Calculations on a pair of neutral As and Rh atoms in vacuum (spin-polarized (unrestricted), lowest state found) with scalar-relativistic MP2 (remark: unlike r2SCAN's) yield a net number of unpaired spins (1.2 Å apart) of 0.00.
Calculations on a pair of neutral N and Ag atoms in vacuum (spin-polarized (unrestricted), lowest state found) with scalar-relativistic r2SCAN yield a net number of unpaired spins (1.6 Å apart) of 2, a net number of unpaired spins (1.8 Å apart) of 2 and a net number of unpaired spins (2 Å apart) of 2.
With scalar-relativistic PBE0, we obtain for a pair of neutral Al and Co atoms in vacuum (spin-polarized (unrestricted), lowest state found) (remark: unlike r2SCAN's) a net number of unpaired spins (1.3 Å apart) of 2.
With scalar-relativistic LDA, we obtain for an isolated pair of neutral Ar and Mn atoms (lowest electronic state found, spin-unrestricted) (remark: unlike r2SCAN's) a net number of unpaired spins (1.6 Å apart) of 3.
Calculations on an isolated neutral Ti atom (most stable state found in spin-polarized calculations) with scalar-relativistic PBE0 yield a net number of unpaired spins of 2.
Calculations on a pair of neutral Mn and Br atoms in vacuum (spin-polarized (unrestricted), lowest state found) with scalar-relativistic MP2 (remark: unlike r2SCAN's) yield a net number of unpaired spins (0.4 Å apart) of 0.00, a net number of unpaired spins (0.7 Å apart) of 0.00 and a net number of unpaired spins (1.1 Å apart) of 0.00.
With scalar-relativistic r2SCAN, we obtain for an isolated pair of neutral Mg and Br atoms (lowest electronic state found, spin-unrestricted) (remark: the basis may hold a barely bound electron too tightly) a net number of unpaired spins (0.6 Å apart) of 1.
Calculations on an isolated pair of neutral C and Bi atoms (lowest electronic state found, spin-unrestricted) with scalar-relativistic r2SCAN yield a net number of unpaired spins (1.1 Å apart) of 1, a net number of unpaired spins (1.2 Å apart) of 1, a net number of unpaired spins (1.3 Å apart) of 1, a net number of unpaired spins (1.4 Å apart) of 1, a net number of unpaired spins (1.5 Å apart) of 1 and a net number of unpaired spins (1.6 Å apart) of 1.
Calculations on an isolated pair of neutral B atoms (lowest electronic state found, spin-unrestricted) with scalar-relativistic PBE0 (remark: unlike r2SCAN's) yield a net number of unpaired spins (1 Å apart) of 2.
With scalar-relativistic LDA, we obtain for a pair of neutral Kr and Te atoms in vacuum (spin-polarized (unrestricted), lowest state found) (remark: unlike r2SCAN's) a net number of unpaired spins (0.35 Å apart) of 2.
Calculations on a pair of neutral C and Sn atoms in vacuum (spin-polarized (unrestricted), lowest state found) with scalar-relativistic r2SCAN yield a net number of unpaired spins (1.6 Å apart) of 2 and a net number of unpaired spins (1.8 Å apart) of 2.
With scalar-relativistic r2SCAN, we obtain for a pair of neutral N and Cd atoms in vacuum (spin-polarized (unrestricted), lowest state found) a net number of unpaired spins (1.6 Å apart) of 1, a net number of unpaired spins (1.8 Å apart) of 3, a net number of unpaired spins (2 Å apart) of 3 and a net number of unpaired spins (2.2 Å apart) of 3.
With scalar-relativistic PBE0, we obtain for a pair of neutral F and K atoms in vacuum (spin-polarized (unrestricted), lowest state found) (remark: unlike r2SCAN's) a net number of unpaired spins (0.125 Å apart) of 2, a net number of unpaired spins (0.15 Å apart) of 2, a net number of unpaired spins (0.2 Å apart) of 2, a net number of unpaired spins (0.25 Å apart) of 2, a net number of unpaired spins (0.3 Å apart) of 2 and a net number of unpaired spins (0.35 Å apart) of 2.
With scalar-relativistic MP2, we obtain for a pair of neutral Cu and Ir atoms in vacuum (spin-polarized (unrestricted), lowest state found) (remark: unlike r2SCAN's) a net number of unpaired spins (1.6 Å apart) of 0.00.
With scalar-relativistic LDA, we obtain for a pair of neutral B and W atoms in vacuum (spin-polarized (unrestricted), lowest state found) (remark: unlike r2SCAN's) a net number of unpaired spins (1.2 Å apart) of 1.
With scalar-relativistic LDA, we obtain for a pair of neutral Si and Fe atoms in vacuum (spin-polarized (unrestricted), lowest state found) (remark: unlike r2SCAN's) a net number of unpaired spins (0.25 Å apart) of 0.00, a net number of unpaired spins (0.9 Å apart) of 0.00 and a net number of unpaired spins (1.2 Å apart) of 0.00.
With scalar-relativistic MP2, we obtain for a pair of neutral Ni and Sb atoms in vacuum (spin-polarized (unrestricted), lowest state found) (remark: unlike r2SCAN's) a net number of unpaired spins (1.1 Å apart) of 3 and a net number of unpaired spins (2 Å apart) of 3.
With scalar-relativistic LDA, we obtain for an isolated system of two neutral silicon atoms (spin-polarized (unrestricted), lowest state found) (remark: unlike r2SCAN's) a net number of unpaired spins (0.125 Å apart) of 2 and a net number of unpaired spins (1.8 Å apart) of 0.00.
Calculations on an isolated pair of neutral P atoms (lowest electronic state found, spin-unrestricted) with scalar-relativistic CCSD(T) (remark: unlike r2SCAN's) yield a net number of unpaired spins (0.5 Å apart) of 0.00.
With scalar-relativistic r2SCAN, we obtain for an isolated system of two neutral indium atoms (spin-polarized (unrestricted), lowest state found) a net number of unpaired spins (0.35 Å apart) of 2, a net number of unpaired spins (0.4 Å apart) of 2, a net number of unpaired spins (0.45 Å apart) of 2, a net number of unpaired spins (0.6 Å apart) of 0.00, a net number of unpaired spins (0.7 Å apart) of 0.00 and a net number of unpaired spins (0.8 Å apart) of 0.00.
With scalar-relativistic Hartree-Fock, we obtain for an isolated pair of neutral Ne and Co atoms (lowest electronic state found, spin-unrestricted) (remark: unlike r2SCAN's) a net number of unpaired spins (1.2 Å apart) of 3, a net number of unpaired spins (1.3 Å apart) of 3 and a net number of unpaired spins (1.4 Å apart) of 3.
With scalar-relativistic MP2, we obtain for a pair of neutral O and W atoms in vacuum (spin-polarized (unrestricted), lowest state found) (remark: unlike r2SCAN's) a net number of unpaired spins (0.8 Å apart) of 0.00, a net number of unpaired spins (1 Å apart) of 2, a net number of unpaired spins (1.1 Å apart) of 2, a net number of unpaired spins (1.2 Å apart) of 2, a net number of unpaired spins (1.3 Å apart) of 2 and a net number of unpaired spins (1.4 Å apart) of 2.
Calculations on a pair of neutral C and Tc atoms in vacuum (spin-polarized (unrestricted), lowest state found) with scalar-relativistic Hartree-Fock (remark: unlike r2SCAN's) yield a net number of unpaired spins (0.8 Å apart) of 3, a net number of unpaired spins (1 Å apart) of 3, a net number of unpaired spins (1.1 Å apart) of 3 and a net number of unpaired spins (1.2 Å apart) of 3.
Calculations on an isolated system of two neutral krypton atoms (spin-polarized (unrestricted), lowest state found) with scalar-relativistic r2SCAN yield a net number of unpaired spins (0.3 Å apart) of 0.00, a net number of unpaired spins (0.35 Å apart) of 0.00, a net number of unpaired spins (0.45 Å apart) of 0.00, a net number of unpaired spins (0.5 Å apart) of 0.00, a net number of unpaired spins (0.6 Å apart) of 2 and a net number of unpaired spins (0.7 Å apart) of 2.